First-principles data

| Crystal | Symmetry | Method | Remark | Formation energy referenced to the P2/m phases of Hf₂TiSnS₈ and Hf₂TiSnTe₈ [meV/atom] |
|---|---|---|---|---|
| Hf2TiSnTe5S3 | Pm | SevenNet-l3i5 (machine-learned potential) | doubtful: it includes the strain energy of another functional's geometry | 20.77 |